Simulation summary

Calculations on a film of cubic InP(110) on tetragonal AlInP2(100) [zincblende (110)] with r²SCAN+rVV10 yield an interface separation energy of 2.00 J/m^2, a minimum interfacial distance of 2.36 Å and an interface dipole of -0.18 eV.

Calculations on LaIr5 on ZnS(001) with r2SCAN yield an interfacial energy per unit area (γ_int) of -0.95 J/m^2.

With r2SCAN, we obtain for the Si-on-Si0.75Ge0.25(001) heterojunction with Te incorporated on an interfacial Ge or Si lattice site (1.66×10¹⁴ per cm²) (remark: the alloy is an ordered stand-in) a ΔE vs. main interface site (Si site, Si0.75Ge0.25 atomic layer 1) of 0.05 eV, a total energy with the impurity replacing Si in the first atomic layer of Si minus that with it at the main interface site of 0.04 eV, a ΔE (substituting for Si in Si atomic layer 2, relative to the main interface site) of 0.00 eV and an E(Si site, interior of Si) − E(main interface site) of 0.01 eV.

Calculations on Mo0.75W0.25S2 on HfSe2 with r²SCAN+rVV10 yield a binding energy per unit area of 15.60 meV/Å², an interfacial distance of 3.43 Å and an interface dipole of 0.005 eV.

Calculations on Bi impurity on a mixed (Ge,Si) site at the interface between NiSi0.5Ge0.5(010) and Si0.5Ge0.5(001) (1.62×10¹⁴ per cm²) with r2SCAN (remark: an idealized interface; this method failed its lab check) yield an E(Si site, bulk Si0.5Ge0.5) − E(main interface site) of 0.99 eV, an E(Ge site, bulk Si0.5Ge0.5) − E(main interface site) of 0.96 eV, an energy for Si-site substitution in the seventh Si0.5Ge0.5 atomic plane with respect to the main interfacial site of 0.85 eV, an energy relative to the main interface site (Ge site, third atomic layer of Si0.5Ge0.5) of 0.40 eV, a dopant energy on the Si lattice site in the second Si0.5Ge0.5 atomic layer from the interface, relative to the primary interface site of 0.22 eV and a dopant energy on the Ge lattice site in the second Si0.5Ge0.5 atomic layer from the interface, relative to the primary interface site of 0.20 eV.

With r²SCAN+rVV10, we obtain for a film of α-Ti3AlC2(0001) on orthorhombic Al4CO4(110) a minimum interfacial distance of 2.09 Å and an interface dipole of 0.92 eV.

Calculations on ZrO2 with a crystalline HfN metal gate, with 2 interfacial O atoms per nm² with r²SCAN with HSE06 band edges (remark: a learned potential made the glass; doubtful) yield a p-type Schottky barrier height of 4.318 eV.

Calculations on Pt3Sn(111) on LaScO3(001) (orthorhombic perovskite structure) with r²SCAN+rVV10 (remark: this method failed a lab check: a work of adhesion's change between two substrates) yield a work of interfacial separation per unit area of 1.30 J/m^2, a work of adhesion Wad (at most 2γ_metal) of 1.30 J/m^2 and a wetting angle θ of 104 °.